Computed values

compound; space group; functional; remark; net spin moment [Bohr magnetons per atom]
cubic strontium disilicide; -; r²SCAN; -; 0.00
ZrTi2Sb; Cmcm, no. 63; r²SCAN; -; 0.00
TiMoP; P-62m, no. 189; r²SCAN; -; 0.00
NaCl-type strontia; -; r²SCAN; -; 0.00
Ni6GaTe2; I4mm, no. 107; r²SCAN; -; 0.00
Nb5Al; Cmmm, no. 65; r²SCAN; -; 0.00
Ti3TaC4; Pm-3m, no. 221; r²SCAN; -; 0.00
TiNi4P2; P42/mnm; r²SCAN; the magnetic order is undecided; 0.10
MgNi4Ga3; Im-3m, no. 229; r²SCAN; -; 0.00
Ba2InNbO6; Fm-3m; r²SCAN; -; 0.00
MnNi7; Fm-3m, no. 225; r²SCAN; -; 1.07
wurtsalt ZnZrN2; -; r²SCAN; -; 0.00